Computed values

r2SCAN meta-GGA predicts that a Ga atom (bonded to 4 O; 2.86 Å from the defect) at interstitial H (charge +1; as a hydroxyl; nearest metals Ga at 2.3 Å, Ga at 2.4 Å, In at 2.8 Å, Ga at 2.9 Å and In at 3.0 Å) in amorphous In-Ga-Zn oxide (In:Ga:Zn = 1:2:1) (remark: not checked against measurements; a learned potential made the glass; includes a lasting rearrangement of the glass; without the cell's charged background, about 0.2 eV higher per unit of positive charge; with the core hole its sign may differ) has an initial-state Ga 1s core-level binding energy shift relative to the Ga average in the defect-free film of 0.45 eV and a Ga 1s BE shift (initial state only, same atom, defective minus pristine) of 0.23 eV. r2SCAN meta-GGA gives a Ga atom (bonded to 4 O; 3.78 Å from the defect) at an O vacancy holding one H (charge +1; as H on metal; the missing O was bonded to 1 Ga and 3 Zn; nearest metals Ga at 1.8 Å, Zn at 2.3 Å, Zn at 2.4 Å, Zn at 2.5 Å and Zn at 3.6 Å) in amorphous gallium zinc oxide with an atomic Ga:Zn ratio of 1:2 (remark: not checked against measurements; a learned potential made the glass; without the cell's charged background, about 0.2 eV higher per unit of positive charge; with the core hole its sign may differ) an initial-state Ga 1s core-level binding energy shift relative to the Ga average in the defect-free film of -0.01 eV and a Ga 1s BE shift (initial state only, same atom, defective minus pristine) of -0.05 eV. r2SCAN meta-GGA gives a Ga atom (neighbours O at 1.86, 1.86, 1.88 and 2.04 Å; H at 1.77 Å; nearest metal Ga at 2.79 Å; 1.77 Å from the defect) at an O vacancy holding two H (charge +2; as one H on metal and a hydroxyl; the missing O was bonded to 2 Ga and 1 Zn; nearest metals Ga at 1.7 Å, Ga at 1.9 Å, Zn at 2.3 Å, Zn at 2.7 Å and Ga at 3.4 Å) in amorphous gallium zinc oxide with an atomic Ga:Zn ratio of 1:1 (remark: not checked against measurements; a learned potential made the glass; without the cell's charged background, about 0.2 eV higher per unit of positive charge; with the core hole its sign may differ) an initial-state Ga 1s core-level binding energy shift relative to the Ga average in the defect-free film of 0.56 eV and a Ga 1s BE shift (initial state only, same atom, defective minus pristine) of 0.44 eV. r2SCAN meta-GGA gives a Ga atom (bonded to 4 O; to 5 O without the defect; 3.21 Å from the defect) at an O vacancy (charge +2; the missing O was bonded to 2 In, 1 Ga and 1 Zn; nearest metals Zn at 2.2 Å, In at 2.3 Å, In at 2.3 Å, Ga at 2.9 Å and Ga at 3.2 Å) in amorphous indium gallium zinc oxide with an atomic ratio of In:Ga:Zn = 1:3:2 (remark: not checked against measurements; a learned potential made the glass; without the cell's charged background, about 0.2 eV higher per unit of positive charge; with the core hole its sign may differ) an initial-state Ga 1s core-level binding energy shift relative to the Ga average in the defect-free film of 0.29 eV and a Ga 1s BE shift (initial state only, same atom, defective minus pristine) of 0.36 eV. r2SCAN meta-GGA predicts that a Ga atom (neighbours O at 1.81, 1.84 and 1.85 Å; H at 1.69 Å; nearest metal Zn at 2.87 Å; 1.69 Å from the defect) at an O vacancy with one H 3.4 Å away (charge -1; as H on metal; the missing O was bonded to 1 Ga and 3 Zn; the metals nearest to the vacant site are Zn at 1.5 Å, Ga at 1.6 Å, Zn at 2.8 Å, Zn at 3.3 Å and Zn at 3.4 Å) in amorphous In-Ga-Zn oxide (In:Ga:Zn = 1:1:2) (remark: not checked against measurements; a learned potential made the glass; metals trap two of the electrons, and in HSE06 such forms are almost never as stable as charge +1; without the cell's charged background, about 0.2 eV higher per unit of positive charge; with the core hole its sign may differ) has an initial-state Ga 1s core-level binding energy shift relative to the Ga average in the defect-free film of 0.62 eV and a Ga 1s BE shift (initial state only, same atom, defective minus pristine) of 0.78 eV. r2SCAN meta-GGA gives a Ga atom (neighbours O at 1.81, 1.85 and 1.85 Å; H at 1.62 Å; nearest metal Ga at 3.09 Å; 1.62 Å from the defect) at an O vacancy holding two H (charge 0; as two H on metals; the missing O was bonded to 3 Ga; nearest metals Ga at 1.8 Å, Ga at 2.1 Å, Ga at 2.2 Å, Ga at 3.1 Å and Zn at 3.4 Å) in amorphous gallium zinc oxide with an atomic Ga:Zn ratio of 5:1 (remark: not checked against measurements; a learned potential made the glass; with the core hole its sign may differ) an initial-state Ga 1s core-level binding energy shift relative to the Ga average in the defect-free film of -0.07 eV and a Ga 1s BE shift (initial state only, same atom, defective minus pristine) of 0.37 eV. r2SCAN meta-GGA gives a Ga atom (bonded to 4 O; 3.63 Å from the defect) at an O vacancy holding one H (charge +1; as H on metal; the missing O was bonded to 3 Ga; nearest metals Ga at 1.5 Å, Ga at 1.9 Å, Ga at 3.4 Å, Ga at 3.6 Å and Ga at 3.6 Å) in amorphous indium gallium oxide with an atomic In:Ga ratio of 1:5 (remark: not checked against measurements; a learned potential made the glass; includes a lasting rearrangement of the glass; without the cell's charged background, about 0.2 eV higher per unit of positive charge; with the core hole its sign may differ) an initial-state Ga 1s core-level binding energy shift relative to the Ga average in the defect-free film of 0.14 eV and a Ga 1s BE shift (initial state only, same atom, defective minus pristine) of -0.11 eV. r2SCAN meta-GGA gives a Ga atom (bonded to 5 O; 3.29 Å from the defect) at an O vacancy (charge 0; the missing O was bonded to 3 Ga; nearest metals Ga at 1.4 Å, Ga at 1.8 Å, Ga at 2.2 Å, Ga at 2.8 Å and Ga at 3.0 Å) in amorphous Ga2O3 (a-Ga2O3) (remark: not checked against measurements; a learned potential made the glass; with the core hole its sign may differ) an initial-state Ga 1s core-level binding energy shift relative to the Ga average in the defect-free film of 0.05 eV and a Ga 1s BE shift (initial state only, same atom, defective minus pristine) of 0.09 eV. r2SCAN meta-GGA predicts that a Ga atom (bonded to 4 O; 2.77 Å from the defect) at interstitial H (charge -1; as H on metal; nearest metals Ga at 1.7 Å, In at 1.9 Å, Ga at 2.8 Å, Ga at 3.0 Å and Ga at 3.0 Å) in amorphous In-Ga-Zn oxide (In:Ga:Zn = 2:3:1) (remark: not checked against measurements; a learned potential made the glass; usually not the lowest form at this charge; without the cell's charged background, about 0.2 eV higher per unit of positive charge; with the core hole its sign may differ) has an initial-state Ga 1s core-level binding energy shift relative to the Ga average in the defect-free film of 0.32 eV and a Ga 1s BE shift (initial state only, same atom, defective minus pristine) of 0.25 eV. r2SCAN meta-GGA predicts that a Ga atom (bonded to 5 O; 2.32 Å from the defect) at interstitial H (charge -1; as a hydroxyl; nearest metals Ga at 2.3 Å, Ga at 2.6 Å, In at 2.6 Å, In at 2.9 Å and Ga at 3.1 Å) in amorphous indium gallium oxide with an atomic In:Ga ratio of 1:1 (remark: not checked against measurements; a learned potential made the glass; metals trap two of the electrons, and in HSE06 such forms are almost never as stable as charge +1; includes a lasting rearrangement of the glass; without the cell's charged background, about 0.2 eV higher per unit of positive charge; with the core hole its sign may differ) has an initial-state Ga 1s core-level binding energy shift relative to the Ga average in the defect-free film of 0.24 eV and a Ga 1s BE shift (initial state only, same atom, defective minus pristine) of 0.42 eV. r2SCAN meta-GGA gives a Ga atom (bonded to 4 O; 3.46 Å from the defect) at an O vacancy (charge +2; the missing O was bonded to 2 In and 1 Ga; nearest metals In at 2.1 Å, Ga at 2.2 Å, In at 2.5 Å, In at 2.9 Å and In at 3.1 Å) in amorphous indium gallium oxide with an atomic In:Ga ratio of 1:2 (remark: not checked against measurements; a learned potential made the glass; includes a lasting rearrangement of the glass; without the cell's charged background, about 0.2 eV higher per unit of positive charge; with the core hole its sign may differ) an initial-state Ga 1s core-level binding energy shift relative to the Ga average in the defect-free film of -0.05 eV and a Ga 1s BE shift (initial state only, same atom, defective minus pristine) of -0.05 eV. r2SCAN meta-GGA predicts that a Ga atom (bonded to 4 O; 3.79 Å from the defect) at an O vacancy holding two H (charge +2; as one H on metal and a hydroxyl; the missing O was bonded to 1 Ga and 3 Zn; nearest metals Ga at 1.7 Å, Zn at 2.1 Å, Zn at 2.1 Å, Zn at 2.3 Å and Zn at 3.4 Å) in amorphous gallium zinc oxide with an atomic Ga:Zn ratio of 1:5 (remark: not checked against measurements; a learned potential made the glass; without the cell's charged background, about 0.2 eV higher per unit of positive charge; with the core hole its sign may differ) has an initial-state Ga 1s core-level binding energy shift relative to the Ga average in the defect-free film of -0.12 eV and a Ga 1s BE shift (initial state only, same atom, defective minus pristine) of -0.04 eV. r2SCAN meta-GGA predicts that a Ga atom (with a share of the trapped electrons; neighbours O at 1.89, 1.89 and 1.94 Å; nearest metal In at 2.81 Å; 1.58 Å from the defect) at an O vacancy with one H 2.5 Å away (charge -1; as H on metal; the missing O was bonded to 3 In and 1 Ga; the metals nearest to the vacant site are Ga at 1.6 Å, In at 2.1 Å, In at 2.2 Å, In at 2.4 Å and In at 3.6 Å) in amorphous indium gallium zinc oxide with an atomic ratio of In:Ga:Zn = 10:1:1 (remark: not checked against measurements; a learned potential made the glass; the structure isn't a minimum in HSE06; metals trap two of the electrons, and in HSE06 such forms are almost never as stable as charge +1; without the cell's charged background, about 0.2 eV higher per unit of positive charge; with the core hole its sign may differ) has an initial-state Ga 1s core-level binding energy shift relative to the Ga average in the defect-free film of 0.18 eV and a Ga 1s BE shift (initial state only, same atom, defective minus pristine) of 0.15 eV. r2SCAN meta-GGA predicts that a Ga atom (bonded to 4 O; 3.80 Å from the defect) at an O vacancy (charge +2; the missing O was bonded to 1 In, 1 Ga and 1 Zn; nearest metals Zn at 2.2 Å, In at 2.4 Å, Ga at 2.7 Å, Ga at 3.2 Å and Ga at 3.8 Å) in amorphous indium gallium zinc oxide with an atomic ratio of In:Ga:Zn = 1:4:1 (remark: not checked against measurements; a learned potential made the glass; without the cell's charged background, about 0.2 eV higher per unit of positive charge; with the core hole its sign may differ) has an initial-state Ga 1s core-level binding energy shift relative to the Ga average in the defect-free film of 0.07 eV and a Ga 1s BE shift (initial state only, same atom, defective minus pristine) of 0.10 eV. r2SCAN meta-GGA predicts that a Ga atom (bonded to 4 O; 2.24 Å from the defect) at an O vacancy holding one H (charge -1; as H on metal; the missing O was bonded to 1 In, 1 Ga and 1 Zn; nearest metals Ga at 1.5 Å, Zn at 1.7 Å, In at 2.3 Å, Zn at 3.0 Å and Zn at 3.3 Å) in a-InGaZnO4 (low density, 5.24 g/cc) (remark: not checked against measurements; a learned potential made the glass; it may ionize in a larger cell; metals trap two of the electrons, and in HSE06 such forms are almost never as stable as charge +1; without the cell's charged background, about 0.2 eV higher per unit of positive charge; with the core hole its sign may differ) has an initial-state Ga 1s core-level binding energy shift relative to the Ga average in the defect-free film of -0.32 eV and a Ga 1s BE shift (initial state only, same atom, defective minus pristine) of -0.16 eV. r2SCAN meta-GGA predicts that a Ga atom (bonded to 4 O; to 5 O without the defect; 2.17 Å from the defect) at an O vacancy (charge +2; the missing O was bonded to 2 In and 1 Ga; nearest metals Ga at 2.2 Å, In at 2.3 Å, In at 2.4 Å, Zn at 3.0 Å and In at 3.0 Å) in amorphous indium gallium zinc oxide with an atomic ratio of In:Ga:Zn = 4:1:1 (remark: not checked against measurements; a learned potential made the glass; includes a lasting rearrangement of the glass; without the cell's charged background, about 0.2 eV higher per unit of positive charge; with the core hole its sign may differ) has an initial-state Ga 1s core-level binding energy shift relative to the Ga average in the defect-free film of -0.21 eV and a Ga 1s BE shift (initial state only, same atom, defective minus pristine) of 0.07 eV. r2SCAN meta-GGA predicts that a Ga atom (bonded to 4 O; 2.80 Å from the defect) at an O vacancy holding two H (charge 0; as two H on metals; the missing O was bonded to 2 Ga and 1 Zn; nearest metals Ga at 2.0 Å, Zn at 2.0 Å, Ga at 2.3 Å, Ga at 3.2 Å and Ga at 3.2 Å) in amorphous gallium zinc oxide with an atomic Ga:Zn ratio of 2:1 (remark: not checked against measurements; a learned potential made the glass; with the core hole its sign may differ) has an initial-state Ga 1s core-level binding energy shift relative to the Ga average in the defect-free film of 0.03 eV and a Ga 1s BE shift (initial state only, same atom, defective minus pristine) of 0.10 eV. r2SCAN meta-GGA predicts that a Ga atom (bonded to 4 O; 2.82 Å from the defect) at interstitial H (charge -1; as a hydroxyl; nearest metals In at 2.5 Å, In at 2.6 Å, In at 2.7 Å, Ga at 2.8 Å and Ga at 3.1 Å) in amorphous indium gallium oxide with an atomic In:Ga ratio of 2:1 (remark: not checked against measurements; a learned potential made the glass; metals trap two of the electrons, and in HSE06 such forms are almost never as stable as charge +1; includes a lasting rearrangement of the glass; without the cell's charged background, about 0.2 eV higher per unit of positive charge; with the core hole its sign may differ) has an initial-state Ga 1s core-level binding energy shift relative to the Ga average in the defect-free film of 0.26 eV and a Ga 1s BE shift (initial state only, same atom, defective minus pristine) of 0.01 eV. r2SCAN meta-GGA gives a Ga atom (bonded to 5 O; 3.94 Å from the defect) at interstitial H (charge -1; as H on metal; nearest metals In at 1.8 Å, In at 1.9 Å, In at 2.7 Å, In at 3.0 Å and Zn at 3.2 Å) in amorphous In-Ga-Zn oxide (In:Ga:Zn = 3:2:1) (remark: not checked against measurements; a learned potential made the glass; usually not the lowest form at this charge; without the cell's charged background, about 0.2 eV higher per unit of positive charge; with the core hole its sign may differ) an initial-state Ga 1s core-level binding energy shift relative to the Ga average in the defect-free film of -0.21 eV and a Ga 1s BE shift (initial state only, same atom, defective minus pristine) of -0.19 eV.